DFT results

compound	symmetry	case	functional	remark	core-level Sb 3d binding-energy shift (relative to Sb on Si's site at charge +1) [eV]
diamond cubic Si	Fd-3m	B on Si's site next to Sb on Si's site, charge 0, atom: Sb with 1 B at 2.31 Å and 3 Si at 2.58 Å, part of the defect	PBEsol ΔSCF on r2SCAN geometries	such values missed their lab check, which had only other elements; one k-point can split like atoms by about 0.3 eV	-0.34